First-principles data

PBEsol gives the band of the rock of SiH2 bonded to Si (mixed with the wag of SiH2 bonded to Si; one mode per cell) at the reacting site after the step Si2H6(g) → Si2H5* + H* (at the two atoms of one dimer (bare Si and bare Si)) on (2×1) reconstruction of clean Si(001) (simulation cell of 2.4 nm²) (remark: the product may have lower forms) a harmonic wavenumber of 502 cm-1. rev-vdW-DF2 predicts that the band of the O-H stretch of OH bonded to Si (one mode per cell) at the reacting site after the step O-H* + SiH3(NiPr2) → O-SiH3* + HNiPr2 on amorphous SiO2 surface carrying 4.1 × 10¹⁴ OH/cm² (simulation cell of 1.5 nm²) (remark: such values missed their lab check in r2SCAN+rVV10; one small patch, and a learned potential made the glass; the product may have lower forms) has a harmonic wavenumber of 3598 cm-1.